Relaxed structures from a DFT study of Au on Si's site at the Frank partial of vacancy type in Si (Fd-3m)

They can include metastable forms and reference structures, such as a clean host or a free molecule. Learned potentials proposed many of the starting structures, and made any amorphous part.

The defect in the dipole's cell (AuSi615, charge -1), relaxed in r2SCAN:
616
Lattice="21.269 -20.057 -2.2998 19.0102 20.057 1.6686 0 0 15.3992" pbc="T T T"
Si 34.027 -6.043 -0.577
Si 34.031 -3.646 -0.592
Si 29.562 -3.114 -0.582
Si 36.266 -2.788 -0.606
Si 31.849 -7.045 -0.541
Si 22.993 -13.387 -0.361
Si 23.025 -11.036 -0.367
Si 29.712 -10.596 -0.446
Si 25.254 -10.165 -0.398
Si 25.287 -7.808 -0.402
Si 20.734 -7.303 -0.363
Si 27.477 -6.808 -0.447
Si 20.729 -4.997 -0.363
Si 27.504 -4.439 -0.426
Si 22.926 -4.223 -0.371
Si 18.614 -1.137 -0.378
Si 18.429 -17.28 -0.328
Si 20.704 -16.527 -0.341
Si 20.736 -14.176 -0.338
Si 16.178 -13.324 -0.297
Si 16.197 -10.961 -0.292
Si 18.478 -10.344 -0.329
Si 18.496 -8.026 -0.34
Si 14.022 -6.88 -0.294
Si 14.041 -4.545 -0.333
Si 16.348 -4.168 -0.349
Si 22.758 -1.944 -0.324
Si 24.865 -1.141 -0.258
Si 11.761 -9.713 -0.192
Si 11.732 -7.325 -0.163
Si 24.747 1.132 -0.201
Si 7.36 -6.053 -0.082
Si 7.394 -3.636 -0.042
Si 9.664 -2.886 -0.048
Si 2.815 -0.381 0.047
Si 0.565 0.392 0.029
Si 26.978 1.44 0.017
Si 7.315 0.439 0.131
Si 9.551 -0.349 0.241
Si 30.559 0.381 1.188
Si 32.886 -2.868 1.333
Si 13.189 -1.368 1.27
Si 32.842 -0.435 1.255
Si 39.691 -0.38 1.313
Si 37.439 0.392 1.296
Si 30.702 -6.308 1.383
Si 30.707 -3.872 1.352
Si 15.468 -1.139 1.425
Si 30.589 2.907 1.394
Si 32.861 3.658 1.38
Si 32.913 6.077 1.416
Si 26.368 -13.257 1.537
Si 26.395 -10.881 1.523
Si 28.574 -9.879 1.485
Si 28.604 -7.49 1.477
Si 24.116 -7.156 1.53
Si 24.123 -4.836 1.539
Si 26.297 -3.885 1.502
Si 26.254 -1.601 1.535
Si 15.441 1.127 1.524
Si 28.555 7.353 1.492
Si 28.523 9.74 1.521
Si 21.857 -17.288 1.581
Si 24.117 -16.49 1.571
Si 17.311 -14.13 1.619
Si 24.14 -14.127 1.562
Si 19.588 -13.429 1.592
Si 19.618 -11.09 1.591
Si 21.871 -10.325 1.563
Si 15.114 -10.089 1.641
Si 21.893 -7.995 1.557
Si 15.113 -7.745 1.625
Si 17.403 -7.238 1.589
Si 17.428 -4.94 1.576
Si 19.648 -4.223 1.568
Si 12.97 -3.655 1.591
Si 19.635 -1.917 1.556
Si 21.782 -1.151 1.609
Si 17.55 1.946 1.597
Si 23.96 4.179 1.647
Si 26.266 6.904 1.618
Si 21.802 10.356 1.649
Si 24.082 10.983 1.617
Si 24.095 13.344 1.627
Si 12.842 -10.637 1.717
Si 21.738 1.151 1.68
Si 17.364 4.225 1.673
Si 12.777 4.42 1.736
Si 26.262 4.572 1.651
Si 19.565 5.002 1.662
Si 19.551 7.309 1.672
Si 14.993 7.806 1.712
Si 21.79 8.037 1.65
Si 15.022 10.166 1.718
Si 17.25 11.042 1.687
Si 17.277 13.395 1.688
Si 19.533 14.187 1.666
Si 19.56 16.537 1.675
Si 21.835 17.292 1.665
Si 8.416 -6.997 1.826
Si 10.66 -6.368 1.788
Si 10.666 -3.949 1.835
Si 23.889 1.905 1.765
Si 12.802 6.798 1.753
Si 10.561 10.605 1.773
Si 3.976 -3.551 1.913
Si 6.248 -2.802 1.901
Au 27.868 0.205 1.897
Si 3.993 2.8 1.946
Si 10.695 3.145 1.931
Si 6.23 3.66 1.935
Si 6.24 6.055 1.909
Si 8.419 7.056 1.877
Si 6.195 -0.389 2.03
Si 3.957 0.407 1.983
Si 10.57 0.678 2.223
Si 12.612 -0.12 3.137
Si 36.271 -2.79 3.239
Si 29.666 -0.721 3.179
Si 36.289 -0.395 3.203
Si 34.041 0.396 3.166
Si 31.851 -7.049 3.302
Si 34.03 -6.048 3.271
Si 34.037 -3.653 3.253
Si 29.592 -3.16 3.307
Si 34.013 2.815 3.284
Si 36.286 3.562 3.271
Si 29.712 -10.596 3.403
Si 27.473 -6.795 3.416
Si 27.499 -4.422 3.419
Si 16.468 -1.899 3.37
Si 14.23 1.583 3.443
Si 29.634 4 3.354
Si 29.635 6.41 3.396
Si 31.875 7.035 3.358
Si 18.432 -17.279 3.52
Si 20.706 -16.526 3.509
Si 20.738 -14.175 3.512
Si 22.995 -13.386 3.49
Si 23.027 -11.035 3.483
Si 18.485 -10.336 3.521
Si 25.255 -10.162 3.455
Si 18.507 -8.015 3.511
Si 25.287 -7.805 3.45
Si 20.748 -7.288 3.487
Si 20.752 -4.978 3.488
Si 14.042 -4.545 3.517
Si 16.348 -4.168 3.5
Si 22.956 -4.197 3.472
Si 22.876 -1.906 3.504
Si 18.613 -1.138 3.467
Si 25.028 -1.132 3.474
Si 18.561 1.162 3.524
Si 25.178 7.779 3.544
Si 25.173 10.121 3.533
Si 27.447 10.672 3.464
Si 16.185 -13.32 3.554
Si 16.203 -10.956 3.558
Si 14.023 -6.878 3.556
Si 25.04 1.136 3.639
Si 20.705 1.931 3.583
Si 27.337 3.717 3.605
Si 13.977 3.867 3.635
Si 20.663 4.238 3.58
Si 16.167 4.819 3.608
Si 22.882 4.956 3.569
Si 16.161 7.146 3.628
Si 22.892 7.256 3.571
Si 18.387 7.994 3.601
Si 18.403 10.327 3.606
Si 13.879 10.887 3.648
Si 20.657 11.098 3.579
Si 13.902 13.265 3.642
Si 20.681 13.437 3.585
Si 16.13 14.137 3.616
Si 22.958 14.143 3.56
Si 16.148 16.501 3.614
Si 18.407 17.3 3.603
Si 11.762 -9.709 3.659
Si 11.733 -7.323 3.688
Si 11.665 7.494 3.69
Si 11.699 9.884 3.69
Si 7.36 -6.053 3.767
Si 7.393 -3.635 3.808
Si 9.664 -2.886 3.802
Si 9.548 3.892 3.849
Si 9.559 6.323 3.8
Si 2.815 -0.38 3.896
Si 0.565 0.392 3.875
Si 27.345 1.422 3.89
Si 7.366 2.875 3.863
Si 7.313 0.439 3.98
Si 9.549 -0.349 4.089
Si 30.772 0.353 5.021
Si 13.188 -1.368 5.118
Si 32.989 -0.44 5.098
Si 37.441 0.393 5.14
Si 30.722 -6.338 5.244
Si 30.74 -3.918 5.211
Si 32.913 -2.877 5.184
Si 39.692 -0.379 5.159
Si 30.62 2.906 5.238
Si 32.885 3.656 5.231
Si 28.576 -9.883 5.336
Si 28.61 -7.495 5.329
Si 15.467 -1.138 5.272
Si 32.922 6.078 5.266
Si 28.558 7.361 5.343
Si 21.858 -17.288 5.431
Si 24.117 -16.49 5.421
Si 24.14 -14.128 5.412
Si 19.596 -13.421 5.443
Si 26.369 -13.258 5.388
Si 19.626 -11.082 5.441
Si 26.396 -10.882 5.374
Si 21.879 -10.312 5.413
Si 21.904 -7.978 5.409
Si 17.403 -7.237 5.438
Si 24.13 -7.13 5.383
Si 17.43 -4.939 5.424
Si 24.138 -4.8 5.394
Si 19.652 -4.222 5.413
Si 26.328 -3.846 5.376
Si 12.97 -3.654 5.44
Si 19.662 -1.915 5.383
Si 21.819 -1.151 5.422
Si 15.439 1.127 5.372
Si 17.548 1.947 5.44
Si 28.525 9.746 5.373
Si 17.319 -14.124 5.471
Si 15.111 -10.092 5.491
Si 15.113 -7.747 5.475
Si 26.125 -1.545 5.489
Si 21.781 1.151 5.485
Si 23.95 1.887 5.535
Si 17.364 4.226 5.52
Si 23.966 4.169 5.485
Si 26.256 4.599 5.509
Si 19.565 5.004 5.506
Si 26.266 6.927 5.471
Si 19.55 7.311 5.52
Si 21.789 8.038 5.497
Si 21.801 10.357 5.497
Si 17.25 11.043 5.536
Si 24.081 10.984 5.466
Si 24.094 13.345 5.476
Si 17.277 13.396 5.537
Si 19.533 14.187 5.514
Si 19.56 16.538 5.523
Si 21.834 17.293 5.513
Si 12.838 -10.644 5.566
Si 10.66 -6.366 5.638
Si 12.775 4.421 5.584
Si 12.801 6.799 5.602
Si 14.991 7.807 5.561
Si 15.021 10.167 5.566
Si 10.562 10.602 5.621
Si 8.415 -6.995 5.676
Si 10.665 -3.948 5.685
Si 8.418 7.056 5.727
Si 3.975 -3.549 5.762
Si 6.247 -2.802 5.75
Si 3.957 0.407 5.833
Si 3.993 2.8 5.796
Si 10.693 3.145 5.78
Si 6.23 3.66 5.785
Si 6.24 6.054 5.759
Si 6.196 -0.388 5.88
Si 27.721 0.176 5.909
Si 10.567 0.678 6.071
Si 29.722 -0.667 6.87
Si 12.609 -0.121 6.984
Si 34.097 0.403 7.034
Si 34.038 -6.052 7.124
Si 34.049 -3.656 7.108
Si 29.596 -3.142 7.117
Si 36.282 -2.79 7.093
Si 36.326 -0.395 7.068
Si 34.03 2.819 7.139
Si 36.299 3.568 7.123
Si 31.864 -7.064 7.162
Si 16.48 -1.898 7.209
Si 29.622 3.973 7.2
Si 29.624 6.394 7.243
Si 31.867 7.023 7.206
Si 22.997 -13.383 7.34
Si 23.029 -11.031 7.333
Si 29.714 -10.599 7.255
Si 25.257 -10.158 7.304
Si 25.291 -7.798 7.301
Si 20.741 -7.294 7.337
Si 27.481 -6.794 7.266
Si 20.739 -4.987 7.338
Si 27.514 -4.416 7.281
Si 16.35 -4.166 7.347
Si 22.94 -4.21 7.326
Si 18.63 -1.137 7.298
Si 14.223 1.583 7.287
Si 27.447 10.675 7.314
Si 18.437 -17.277 7.373
Si 20.71 -16.523 7.36
Si 20.741 -14.173 7.363
Si 16.183 -13.322 7.403
Si 16.2 -10.959 7.408
Si 18.482 -10.339 7.371
Si 18.501 -8.02 7.36
Si 14.023 -6.879 7.404
Si 14.043 -4.544 7.366
Si 22.787 -1.928 7.374
Si 24.899 -1.104 7.412
Si 18.583 1.163 7.352
Si 20.733 1.931 7.399
Si 27.317 3.687 7.432
Si 20.662 4.238 7.424
Si 22.879 4.95 7.409
Si 22.893 7.252 7.412
Si 25.176 7.788 7.396
Si 18.386 7.995 7.449
Si 25.171 10.129 7.386
Si 20.656 11.1 7.427
Si 20.681 13.439 7.434
Si 22.957 14.146 7.408
Si 11.761 -9.713 7.508
Si 11.732 -7.325 7.537
Si 24.848 1.161 7.544
Si 13.976 3.868 7.483
Si 16.166 4.82 7.454
Si 16.159 7.147 7.476
Si 11.666 7.493 7.541
Si 11.7 9.884 7.539
Si 18.402 10.328 7.454
Si 13.88 10.886 7.498
Si 13.904 13.263 7.492
Si 16.132 14.137 7.466
Si 16.151 16.501 7.463
Si 18.409 17.3 7.452
Si 7.359 -6.051 7.617
Si 7.393 -3.634 7.658
Si 9.663 -2.885 7.652
Si 2.815 -0.38 7.746
Si 0.565 0.392 7.725
Si 7.366 2.875 7.714
Si 9.549 3.892 7.7
Si 9.56 6.323 7.651
Si 7.313 0.439 7.832
Si 27.119 1.4 7.772
Si 9.55 -0.348 7.941
Si 30.738 0.359 8.834
Si 32.971 -0.425 8.929
Si 30.733 -3.887 9.048
Si 32.913 -2.865 9.029
Si 13.194 -1.368 8.964
Si 39.704 -0.38 9.017
Si 37.46 0.395 9.002
Si 30.721 -6.319 9.084
Si 15.474 -1.138 9.113
Si 30.615 2.905 9.088
Si 32.884 3.654 9.08
Si 32.919 6.074 9.115
Si 26.369 -13.256 9.237
Si 26.397 -10.879 9.224
Si 28.578 -9.88 9.185
Si 28.614 -7.489 9.179
Si 24.126 -7.135 9.233
Si 24.127 -4.807 9.245
Si 26.316 -3.855 9.225
Si 19.622 -1.919 9.242
Si 15.443 1.128 9.208
Si 28.553 7.354 9.191
Si 28.523 9.742 9.221
Si 21.858 -17.287 9.284
Si 24.117 -16.489 9.272
Si 17.316 -14.125 9.321
Si 24.141 -14.126 9.262
Si 19.593 -13.423 9.292
Si 19.623 -11.084 9.291
Si 21.877 -10.314 9.262
Si 15.108 -10.096 9.34
Si 21.899 -7.982 9.258
Si 15.109 -7.751 9.324
Si 17.398 -7.241 9.287
Si 17.423 -4.943 9.273
Si 19.642 -4.225 9.264
Si 12.97 -3.654 9.289
Si 21.766 -1.148 9.294
Si 17.553 1.947 9.269
Si 23.944 4.191 9.344
Si 26.247 4.581 9.347
Si 26.262 6.914 9.313
Si 21.788 8.037 9.341
Si 21.8 10.357 9.344
Si 24.078 10.992 9.314
Si 24.092 13.35 9.326
Si 12.835 -10.648 9.415
Si 26.08 -1.564 9.362
Si 21.699 1.152 9.356
Si 23.837 1.921 9.443
Si 17.362 4.225 9.366
Si 12.778 4.42 9.435
Si 19.561 5.003 9.352
Si 19.549 7.311 9.366
Si 14.993 7.806 9.412
Si 15.022 10.166 9.417
Si 17.251 11.042 9.386
Si 17.278 13.395 9.387
Si 19.534 14.187 9.365
Si 19.561 16.538 9.374
Si 21.835 17.293 9.364
Si 8.415 -6.997 9.525
Si 10.66 -6.367 9.487
Si 10.666 -3.948 9.534
Si 12.803 6.798 9.453
Si 10.567 10.592 9.477
Si 3.974 -3.549 9.614
Si 6.247 -2.802 9.601
Si 3.993 2.8 9.647
Si 10.696 3.144 9.63
Si 6.23 3.659 9.636
Si 6.24 6.053 9.61
Si 8.419 7.054 9.578
Si 6.192 -0.389 9.731
Si 27.683 0.142 9.743
Si 3.952 0.407 9.685
Si 10.576 0.677 9.922
Si 29.708 -0.664 10.693
Si 12.623 -0.119 10.834
Si 36.277 -2.788 10.942
Si 36.313 -0.393 10.914
Si 34.078 0.403 10.879
Si 31.857 -7.049 11.009
Si 34.035 -6.046 10.973
Si 34.042 -3.649 10.958
Si 29.586 -3.136 10.963
Si 34.024 2.819 10.991
Si 36.294 3.567 10.973
Si 29.611 3.972 11.05
Si 29.716 -10.601 11.101
Si 27.479 -6.792 11.114
Si 27.505 -4.413 11.132
Si 16.46 -1.901 11.064
Si 14.243 1.583 11.137
Si 29.619 6.391 11.093
Si 31.863 7.02 11.056
Si 18.429 -17.278 11.225
Si 20.705 -16.526 11.211
Si 20.738 -14.175 11.213
Si 22.995 -13.385 11.19
Si 23.027 -11.033 11.183
Si 18.478 -10.342 11.22
Si 25.256 -10.159 11.153
Si 18.497 -8.023 11.21
Si 25.289 -7.8 11.151
Si 20.736 -7.298 11.187
Si 20.731 -4.992 11.188
Si 14.038 -4.548 11.216
Si 16.343 -4.17 11.197
Si 22.931 -4.215 11.178
Si 22.756 -1.934 11.229
Si 18.602 -1.138 11.159
Si 18.529 1.162 11.208
Si 25.169 7.79 11.235
Si 25.169 10.13 11.228
Si 27.446 10.672 11.163
Si 16.179 -13.324 11.253
Si 16.197 -10.962 11.257
Si 14.019 -6.882 11.254
Si 24.862 -1.112 11.276
Si 20.663 1.936 11.261
Si 27.304 3.683 11.273
Si 13.98 3.866 11.333
Si 20.648 4.242 11.275
Si 16.169 4.816 11.306
Si 22.863 4.966 11.268
Si 16.162 7.144 11.327
Si 22.883 7.264 11.265
Si 18.389 7.992 11.3
Si 18.403 10.326 11.305
Si 20.657 11.097 11.277
Si 13.908 13.262 11.346
Si 20.681 13.437 11.284
Si 16.135 14.136 11.318
Si 22.957 14.145 11.261
Si 16.155 16.5 11.317
Si 18.412 17.3 11.305
Si 11.758 -9.715 11.357
Si 11.73 -7.327 11.386
Si 24.818 1.154 11.389
Si 11.668 7.49 11.393
Si 11.704 9.879 11.394
Si 13.882 10.884 11.35
Si 7.36 -6.053 11.467
Si 7.394 -3.635 11.508
Si 9.664 -2.886 11.501
Si 9.55 3.889 11.549
Si 9.562 6.319 11.5
Si 2.813 -0.38 11.602
Si 0.563 0.392 11.585
Si 27.09 1.396 11.595
Si 7.367 2.874 11.563
Si 7.315 0.438 11.68
Si 9.552 -0.349 11.789
Si 30.713 0.368 12.677
Si 13.192 -1.367 12.819
Si 32.946 -0.421 12.774
Si 30.713 -6.311 12.933
Si 30.717 -3.875 12.904
Si 32.9 -2.86 12.878
Si 39.683 -0.379 12.872
Si 37.428 0.393 12.862
Si 30.604 2.904 12.937
Si 32.873 3.653 12.93
Si 28.578 -9.885 13.03
Si 28.615 -7.499 13.022
Si 15.471 -1.138 12.974
Si 32.915 6.072 12.965
Si 28.548 7.35 13.042
Si 21.857 -17.288 13.132
Si 24.117 -16.49 13.121
Si 24.14 -14.128 13.111
Si 19.59 -13.426 13.142
Si 26.369 -13.258 13.085
Si 19.621 -11.086 13.14
Si 26.397 -10.883 13.072
Si 21.875 -10.317 13.112
Si 21.897 -7.984 13.107
Si 17.395 -7.244 13.138
Si 24.123 -7.137 13.082
Si 17.418 -4.946 13.124
Si 24.124 -4.808 13.094
Si 19.636 -4.229 13.115
Si 26.311 -3.85 13.077
Si 12.971 -3.654 13.14
Si 19.61 -1.923 13.096
Si 15.443 1.127 13.075
Si 17.552 1.946 13.147
Si 28.521 9.738 13.07
Si 17.311 -14.128 13.17
Si 15.105 -10.099 13.19
Si 15.106 -7.754 13.174
Si 26.061 -1.558 13.209
Si 21.75 -1.153 13.152
Si 21.657 1.148 13.193
Si 17.363 4.225 13.222
Si 23.934 4.188 13.19
Si 26.232 4.601 13.18
Si 19.562 5.003 13.211
Si 26.252 6.925 13.15
Si 19.55 7.31 13.221
Si 21.788 8.039 13.2
Si 21.8 10.357 13.198
Si 17.251 11.041 13.237
Si 24.081 10.983 13.167
Si 24.094 13.344 13.176
Si 17.278 13.394 13.24
Si 19.534 14.186 13.216
Si 19.561 16.537 13.227
Si 21.834 17.293 13.216
Si 12.831 -10.651 13.264
Si 10.66 -6.368 13.337
Si 23.785 1.918 13.27
Si 12.779 4.417 13.285
Si 12.804 6.795 13.304
Si 14.995 7.804 13.262
Si 15.023 10.165 13.269
Si 10.565 10.601 13.323
Si 8.415 -6.997 13.375
Si 10.666 -3.949 13.384
Si 8.421 7.053 13.425
Si 3.976 -3.551 13.464
Si 6.248 -2.802 13.451
Si 3.958 0.407 13.534
Si 3.994 2.8 13.496
Si 10.696 3.143 13.481
Si 6.231 3.659 13.485
Si 6.241 6.053 13.459
Si 6.197 -0.389 13.58
Si 27.633 0.175 13.584
Si 10.571 0.677 13.772
Si 29.653 -0.643 14.533
Si 12.613 -0.121 14.687
Si 36.267 -0.393 14.778
Si 34.009 0.399 14.756
Si 34.008 2.818 14.844
Si 36.284 3.563 14.823
Si 16.469 -1.899 14.921
Si 29.586 3.958 14.899
Si 29.612 6.38 14.943
Si 31.856 7.017 14.905
Si 14.23 1.581 14.994
Si 27.447 10.671 15.013
Si 18.563 1.164 15.079
Si 20.709 1.932 15.143
Si 27.271 3.693 15.091
Si 20.658 4.238 15.132
Si 22.875 4.958 15.126
Si 22.891 7.257 15.12
Si 25.178 7.776 15.095
Si 25.172 10.119 15.084
Si 20.657 11.098 15.129
Si 20.682 13.437 15.135
Si 22.959 14.143 15.11
Si 13.978 3.866 15.186
Si 16.168 4.817 15.158
Si 16.162 7.144 15.179
Si 11.667 7.493 15.241
Si 18.388 7.993 15.152
Si 11.7 9.885 15.242
Si 18.404 10.326 15.157
Si 13.88 10.887 15.199
Si 13.903 13.265 15.195
Si 16.13 14.138 15.168
Si 16.148 16.502 15.168
Si 18.407 17.3 15.155
Si 7.367 2.875 15.413
Si 9.55 3.892 15.399
Si 9.561 6.323 15.35
